Simulation summary

| formula | symmetry | case | functional | remark | result |
|---|---|---|---|---|---|
| copper germanate | - | neutral O vacancy (site 2 of 3) in a sheet, 30 atoms/cell | GAM | not the ground state; doubtful | work function 6.3 eV |
| ordered Ta<sub>1.5</sub>Nb<sub>0.5</sub>Mn | - | (110)-cut slab, ~9 Å thick ({110} of the parent cubic lattice) | hybrid DFT (HSE06) | - | work function 4.7 eV |
| rhombohedral Pb<sub>2</sub>Sn<sub>2</sub>S<sub>3</sub>Se | #166 | - | SevenNet-0 (machine-learned potential) | - | volume 27 Å³ per atom |
| hexagonal intermetallic Ca<sub>2</sub>RhZn<sub>3</sub> | #194 | - | hybrid DFT (HSE06) | doubtful: it includes the strain energy of another functional's geometry | formation energy -0.4 eV per atom |
| monoclinic barium gold germanide Ba<sub>3</sub>Au<sub>2</sub>Ge<sub>4</sub> | #12 | - | PET-OMat-S (machine-learned potential) | - | lowest optical phonon at the zone centre (negative if imaginary) 39.32 cm⁻¹ |
| tetragonal platinum silver telluride Pt<sub>4</sub>AgTe<sub>8</sub> | #119 | - | OFR2 | - | density of states within about 0.4 eV of the Fermi level 0.425 states/eV per atom |
| cubic intermetallic Nb<sub>3</sub>Au | #223 | Bi substituting for Nb, site fraction 1/24 | hybrid DFT (HSE06) | - | density of states within about 0.4 eV of the Fermi level 0.829 states/eV per atom |
| trigonal Ti<sub>4</sub>CP<sub>2</sub>N | #164 | - | PET-OMAD-S (machine-learned potential) | - | bulk modulus 193 GPa |
| monoclinic tungsten dichloride dioxide | #9 | freestanding sheet, 3-layer slab | DFT (r2SCAN) | - | electron affinity 5.8 eV |
| trigonal platinum monoboride (10-10) surface | #164 | 8.0-Å-thick slab | hybrid DFT (HSE06) | doubtful: it includes the strain energy of another functional's geometry | surface energy 1.8 J/m² |
| orthorhombic In<sub>7</sub>GaP<sub>2</sub>As<sub>6</sub> | #25 | neutral Ga-on-As antisite defect (site 2 of 4), 32 atoms/cell | DFT (r2SCAN) | doubtful: the moment doesn't fit the electron count, so bands are partly filled on this k-mesh | net spin moment of the cell 0.593 μB; largest spin moment on one atom 0.107 μB |
| tetragonal intermetallic SrLa<sub>4</sub> (101) surface | #139 | 11.0-Å-thick slab | optB88-vdW | - | work function 1.9 eV |
| tetragonal intermetallic FePt<sub>5</sub> | #123 | - | PBEsol+DMFT | - | largest lasting moment of a d shell in the paramagnet 2.597 μB; largest instantaneous moment of a d shell 2.819 μB |
| cubic intermetallic AuIn<sub>2</sub> | #225 | Rh substituting for In, site fraction 1/16 | DFT (PBEsol) | doubtful | density of states within about 0.4 eV of the Fermi level 0.410 states/eV per atom |
| tetragonal intermetallic TiTa<sub>4</sub>Mo<sub>5</sub> (110) surface | #123 | 6.8-Å-thick slab | DFT (r2SCAN) | - | mean distance to the nearest neighbour 2.738 Å; distance between the film's outermost nuclei 4.519 Å; shortest distance between two atoms 2.676 Å |
| rhombohedral magnesium platinum silicide Mg<sub>2</sub>Pt<sub>3</sub>Si | #166 | - | PET-OMAD-S (machine-learned potential) | - | bulk modulus 158 GPa |
| triclinic TaMo<sub>3</sub>Se<sub>7</sub>Cl | #1 | intermediate pair | r2SCAN+D3(BJ) | doubtful: the cell, or its vacuum, may be too small for this result | interaction energy of the pair (negative for attraction) 0.486 eV |
| Ba2AuAg3Sn4 | P-4m2 | neutral Ba vacancy, 30-atom cell, from the pure elements | optB88-vdW | doubtful: it includes the strain energy of another functional's geometry | formation energy 3.6 eV |
| MoCoP | Pnma | (100) surface, 5.7 Å film | SevenNet-l3i5 (machine-learned potential) | - | surface energy 2.3 J/m² |
| ω-titanium | - | - | DFT (LDA) | doubtful: the average over energy may be far from the value at the Fermi level itself, and can even change the other way | density of states within about 0.4 eV of the Fermi level 1.218 states/eV per atom |
| FeB-type titanium monosilicide | #62 | Mg substituting for Si, 6.25% Mg substitution | DFT (r2SCAN) | - | density of states within about 0.4 eV of the Fermi level 0.446 states/eV per atom |
| rhombohedral vanadium disulfide | #160 | - | r2SCAN+D3(BJ) | - | magnetic moment 0.3 μB per atom |
| rhombohedral intermetallic Ni<sub>2</sub>CuAl<sub>5</sub> (11-20) surface | #160 | 5.6-Å-thick slab | DFT (r2SCAN) | - | work function 4.3 eV |
| SrSnS2 | P21/m | - | hybrid DFT (HSE06) | - | theoretical smallest direct gap 0.915 eV |
| orthorhombic SnTeS<sub>4</sub> | #31 | freestanding sheet, thickness 1 layer | HISS | - | theoretical band gap 1.6 eV |
| Sr6GeN2 | C2/m | (010) surface, 7.9 Å film | r2SCAN+D3(BJ) | - | work function 2.5 eV |
| Pt<sub>3</sub>GeBi<sub>5</sub> | - | (10-10)-cut slab, ~11 Å thick, indexed on the ordered crystal's axes | DFT (PBEsol) | - | density of states within about 0.2 eV of the Fermi level 0.581 states/eV per atom |
| orthorhombic WMo<sub>3</sub>S<sub>6</sub>Se<sub>2</sub> | #44 | neutral H interstitial, 24 atoms/cell | r2SCAN+D3(BJ) | doubtful | net spin moment of the cell 0.123 μB; largest spin moment on one atom 0.043 μB |
| tetragonal intermetallic RhAu<sub>2</sub>Zn<sub>3</sub> | #123 | - | PET-OMat-S (machine-learned potential) | - | bulk modulus 122 GPa |
| rhombohedral SnGe<sub>3</sub>Si<sub>10</sub> | #160 | - | hybrid DFT (HSE06) | - | density of states within about 0.4 eV of the Fermi level 0.050 states/eV per atom |
| orthorhombic intermetallic V<sub>5</sub>Ru<sub>6</sub>Zn | #65 | - | PET-MAD-S 1.6 (machine-learned potential) | - | volume 13 Å³ per atom |
| trigonal indium cadmium titanium chloride InCdTiCl<sub>6</sub> | #149 | neutral interstitial In, 27-site supercell, all Δμ = 0 relative to the elemental phases | DFT (r2SCAN) | - | formation energy 0.7 eV |